Task: estimate the HSE06@PBE result for an ultrathin sheet of AlNbAs2I2 (remark: doubtful).
Answer: electron affinity 4.81 eV